Task: estimate the r²SCAN result for BaSr2SbN (P63/mmc).
Answer: volume 29.6 Å3/atom